Simulation summary

CCSD(T)//ωB97X-D3(BJ) predicts that the gas-phase protonolysis Si(CH3)2(N(CH3)2)(OH) + H2O → Si(CH3)(N(CH3)2)(OH)2 + CH4 has a H(products) − H(reactants) at 298 K of -117.1 kJ/mol.